Crystal & System & Method & Remark & Result \\
\hline
*SiClCH3 → *SiCH3 + *Cl on t-MoSi2(112) (tetragonal phase, Si-terminated) & - & rev-vdW-DF2 & not checked against measurements; the surface itself rearranges & reaction energy (each species adsorbed separately) -0.30 eV \\
*SiF3I → *SiF3 + *I on the Ni/Si-terminated NiSi(111) facet & - & rev-vdW-DF2 & not checked against measurements & reaction energy (each species adsorbed separately) -1.52 eV \\
amorphous HfO2 with 6.7 OH per nm² & reaction [C4H10N]* + HfCp(NMe2)3 → NMe2* + [C4H10N]Hf(C5H5)(NMe2)2 (HfCp(NMe2)3 = (cyclopentadienyl)tris(dimethylamido)hafnium) at a full inhibitor layer of butylamine (bound by BuNH2 + OH* → C4H10N* + H2O; 4.2 per nm²), less one molecule per cell,, 1.19 nm² cell & rev-vdW-DF2//r2SCAN+rVV10 & not checked against measurements; in the adsorbed product the ligand only bridges to the surface; one patch of a glass that a learned potential made & reaction energy (from the separated reactants to the adsorbed products) 0.42 eV \\
amorphous TiO2 surface with an OH density of 4.1 nm⁻² & reaction O-[C5H13O2Si]* + Hf(NMe2)4 → O-Hf(NMe2)3* + [C5H13O2Si]NMe2 (Hf(NMe2)4 = tetrakis(dimethylamido)hafnium) at a full inhibitor layer of trimethoxy(propyl)silane (bound by Si(nPr)(OMe)3 + H* → SiC5H13O2* + CH4O; 2.0 per nm²), in-plane cell area 1.46 nm² & HSE06-D3(BJ)//r2SCAN+rVV10 & not checked against measurements; one patch of a glass that a learned potential made & reaction energy (from the separated reactants to the adsorbed products) -1.04 eV \\
ALD surface step CH3OH* + Cl* → CH3O* + HCl* on Rh(111) with 6.0 nm⁻² of preadsorbed Cl & slab cell with a surface area of 1.01 nm² & RPBE//rev-vdW-DF2 & not checked against measurements & reaction energy (each species adsorbed separately) 1.16 eV \\
splitting of chemisorbed SiH2OCH3 into adsorbed SiHOCH3 and a hydrogen adatom on Si-terminated TaSi2(10-12) & - & optB88-vdW//rev-vdW-DF2 & not checked against measurements; the surface itself rearranges & reaction energy (each species adsorbed separately) -0.04 eV \\
otherwise clean Si(001)-2×1 with one P atom in the nearest like top site not bonded to the site & reaction Cl* + H* → HCl(g) (recombinative desorption) at neighbouring atoms of two dimers in one row (Si-Cl and Si-H), in-plane supercell area 2.36 nm² & rev-vdW-DF2//r2SCAN+rVV10 & not checked against measurements & reaction energy (to the separated products) 2.43 eV \\
elementary step AlHF* + * → AlF* + H* on Mo(110) & - & RPBE//rev-vdW-DF2 & this method puts whole depositions too far uphill & reaction energy (each species adsorbed separately) -0.32 eV \\
splitting of chemisorbed SiH3N(CH3)2 into adsorbed SiH2N(CH3)2 and a hydrogen adatom on Si-terminated CoSi2(111) & - & optB88-vdW//rev-vdW-DF2 & not checked against measurements & reaction energy (each species adsorbed separately) -0.96 eV \\
amorphous InGaZnO4 surface with an OH density of 6.9 nm⁻² & reaction O-H* + O-Zr(NEtMe)3* → (O)2Zr(NEtMe)2* + HNEtMe (later ligand exchange; following O-H* + Zr(NEtMe)4 → O-Zr(NEtMe)3* + HNEtMe; the grafted Zr is bonded to one O and one OH of the surface), in-plane supercell area 1.16 nm² & RPBE//r2SCAN+rVV10 & not checked against measurements; may be largely strain; one patch of a glass that a learned potential made; other bonds change too & reaction energy (to the separated products) -1.02 eV; reaction energy (to the adsorbed products, before desorption) -0.91 eV; desorption energy of the gaseous product -0.11 eV \\
the reaction chain-C6* → CCCC* + C2* on Co/Si-terminated CoSi(100) & chain-C6: a chain of bare carbon atoms & r2SCAN+rVV10//rev-vdW-DF2 & not checked against measurements; the slab's lower magnetic state isn't used & reaction energy (each species adsorbed separately) 0.38 eV \\
surface reaction CH3C(C)CHC(CH)CH3(ads) + O(ads) → CH3C(CH)CHC(C)CH2(ads) + OH(ads) on Ru(10-15) & - & rev-vdW-DF2 & not checked against measurements & reaction energy (each species adsorbed separately) 0.05 eV \\
the reaction NH3* → NH2* + H* on Al-terminated Al3Ta(110) & - & rev-vdW-DF2 & not checked against measurements & reaction energy (each species adsorbed separately) -0.28 eV \\
clean silicon (001) surface with a 2×1 reconstruction & reaction GeH3Cl(g) → GeH3* + Cl* (dissociative adsorption; the two halves go to facing atoms of two dimer rows) at whichever two nearby dimer atoms give the lowest path (bare Si and bare Si), in-plane supercell area 2.36 nm² & rev-vdW-DF2//r2SCAN+rVV10 & not checked against measurements; a state with two lone dangling bonds may have a lower, spin-polarized form & reaction energy (from the separated reactants to the product) -2.06 eV \\
amorphous SiO2 surface with an OH density of 4.1 nm⁻² & reaction Ru(C6H6)(chd) → Ru(C6H6)* + chd (Ru(C6H6)(chd) = (benzene)(1,3-cyclohexadiene)ruthenium) at a full inhibitor layer of (dimethylamino)trimethylsilane (bound by SiMe3(NMe2) + H* → SiC3H9* + C2H7N; 2.8 per nm²), in-plane cell area 1.45 nm² & rev-vdW-DF2//r2SCAN+rVV10 & not checked against measurements; a spectator ligand has slipped on or left its metal; one patch of a glass that a learned potential made; the slab has a lower form & reaction energy (from the separated reactants to the separated products) 3.49 eV \\
the reaction SiBr3I* → SiBr3* + I* on Si-terminated C49-TiSi2(021) (axes a < c < b) & - & r2SCAN+rVV10//rev-vdW-DF2 & not checked against measurements & reaction energy (each species adsorbed separately) -1.67 eV \\
the reaction RuI3* → RuI2* + I* on Ru/Si-terminated CsCl-type RuSi(110) & - & rev-vdW-DF2 & this method puts whole depositions too far uphill & reaction energy (each species adsorbed separately) 0.01 eV \\
*CHOH → *HCO + *H on the Al/Rh-terminated RhAl(110) facet & - & r2SCAN+rVV10//rev-vdW-DF2 & not checked against measurements & reaction energy (each species adsorbed separately) -0.82 eV \\
splitting of chemisorbed MoCl2 into adsorbed MoCl and a chlorine adatom on Si-terminated Mo3Si(110) & - & RPBE//rev-vdW-DF2 & this method puts whole depositions too far uphill & reaction energy (each species adsorbed separately) -0.05 eV \\
hydroxylated wz-ZnO(0001) with 5.6 bridging OH per nm² & reaction OH* + CF3COOH → O2CCF3* + H2O (surface group's replacement), in-plane supercell area 1.08 nm² & r2SCAN+rVV10 & not checked against measurements; the polar slab has an unscreened field & reaction energy (from the separated reactants to the separated products, at the best site found) -1.37 eV \\
*AlHI2 → *AlHI + *I on the Al/Sc-terminated Al3Sc(111) facet & - & r2SCAN+rVV10//rev-vdW-DF2 & this method puts whole depositions too far uphill & reaction energy (each species adsorbed separately) -0.25 eV \\
elementary step Ru(CO)* → Ru* + CO* on the Al-terminated RuAl(100) slab & - & r2SCAN+rVV10//rev-vdW-DF2 & this method puts whole depositions too far uphill & reaction energy (each species adsorbed separately) 1.49 eV \\
surface reaction CH3N(CH3)CHC(CH2)O(ads) + O(ads) → CH3N(CH2)CHC(CH2)O(ads) + OH(ads) on Cu(111) & - & r2SCAN+rVV10//rev-vdW-DF2 & not checked against measurements & reaction energy (each species adsorbed separately) -0.19 eV \\
surface reaction CH3C(O)CHC(CH2)O(ads) + O(ads) → CH2C(O)CHC(CH2)O(ads) + OH(ads) on Pt(111) & - & rev-vdW-DF2 & not checked against measurements & reaction energy (each species adsorbed separately) -0.05 eV \\